{"compound": "pseudobrookite TiSc2O5", "method": "DFT-r2SCAN", "high-frequency edge of the phonon DOS [cm-1]": 861, "maximum ωLO(Γ) [cm-1]": 861, "⟨ωph⟩ [cm-1]": 383, "θD (from mean phonon frequency) [K]": 735, "width of the largest phonon bandgap [cm-1]": 0, "vibrational zero-point energy [meV atom⁻¹]": 71.3}
{"compound": "Ca4GeP4", "space_group": "P4_2/nmc", "method": "HSE06 + spin-orbit coupling", "intrinsic Seebeck coefficient at 600 K with DOS scattering [uV/K]": -624, "intrinsic Seebeck coefficient at 900 K with DOS scattering [uV/K]": -449}
{"compound": "ZnFeTiP3O12", "space_group": "R3c", "method": "r²SCAN+U", "root-mean-square displacement of Zn along one axis at 298 K [angstrom]": 0.112, "root-mean-square displacement of Fe along one axis at 298 K [angstrom]": 0.071, "root-mean-square displacement of Ti along one axis at 298 K [angstrom]": 0.068, "root-mean-square displacement of P along one axis at 298 K [angstrom]": 0.069, "root-mean-square displacement of O along one axis at 298 K [angstrom]": 0.099}
{"compound": "Bi2CaB4O10", "space_group": "P-1", "system": "CB electrons", "method": "r²SCAN + spin-orbit coupling", "(PF/τ)_max (300 K) [×10¹⁰ W/(m K² s)]": 4.9, "(PF/τ)_max (600 K) [×10¹⁰ W/(m K² s)]": 5.1, "(PF/τ)_max (900 K) [×10¹⁰ W/(m K² s)]": 4.5}
{"compound": "β-ytterbium disilicate", "system": "at 600 kelvin", "method": "DFT-r2SCAN", "cubic-to-harmonic force ratio in percent at classical thermal displacements": 19, "percent 4-phonon contribution to τ⁻¹ of heat-carrying phonons": 21, "wave-like tunneling share of κL in percent": 11}
{"compound": "InGa5As4", "space_group": "R3m", "method": "r²SCAN + spin-orbit coupling", "remark": "The undoped crystal's own electrons and holes change the coefficient by 10 μV/K or more up to 10²⁰ per cm³ at 300 K, up to 10²⁰ at 600 K and up to 10²⁰ at 900 K, and the second set's often at heavier doping and lower temperature too. Those values, of which some even have their sign reversed, hang on the overlap, and on giving electrons and holes the same relaxation time. r2SCAN can close a real gap. HSE06 gives these bands no gap", "undoped electrical conductivity over relaxation time along the a axis at 300 K [×10¹⁸ per Ω m s]": 250, "undoped electrical conductivity over relaxation time along the a axis at 600 K [×10¹⁸ per Ω m s]": 260, "undoped electrical conductivity over relaxation time along the a axis at 900 K [×10¹⁸ per Ω m s]": 260, "intrinsic electrical conductivity in the c direction divided by the relaxation time at 300 K [×10¹⁸ per Ω m s]": 3.2, "intrinsic electrical conductivity in the c direction divided by the relaxation time at 600 K [×10¹⁸ per Ω m s]": 4.3, "intrinsic electrical conductivity in the c direction divided by the relaxation time at 900 K [×10¹⁸ per Ω m s]": 5.9}
{"compound": "Bi5CuS8", "space_group": "C2", "method": "r²SCAN + spin-orbit coupling", "remark": "The undoped crystal's own electrons and holes change the coefficient by 10 μV/K or more up to 10²⁰ per cm³ at 300 K, up to 10²⁰ at 600 K and up to 10²¹ at 900 K, and the second set's often at heavier doping and lower temperature too. Those values, of which some even have their sign reversed, hang on the overlap, and on giving electrons and holes the same relaxation time. r2SCAN can close a real gap. HSE06 gives these bands a gap of 0.32 eV", "intrinsic σ/τ at 300 K [×10¹⁸ per Ω m s]": 2.1, "intrinsic σ/τ at 600 K [×10¹⁸ per Ω m s]": 4.9, "intrinsic σ/τ at 900 K [×10¹⁸ per Ω m s]": 7.7}
{"compound": "CuLa2S4", "space_group": "P2_1/c", "system": "CB electrons", "method": "HSE06 + spin-orbit coupling", "thermopower at 900 K for a doping level of 1e+18 cm⁻³ [uV/K]": -755, "thermopower at 900 K for a doping level of 1e+19 cm⁻³ [uV/K]": -556, "thermopower at 900 K for a doping level of 1e+20 cm⁻³ [uV/K]": -358, "thermopower at 900 K for a doping level of 1e+21 cm⁻³ [uV/K]": -157}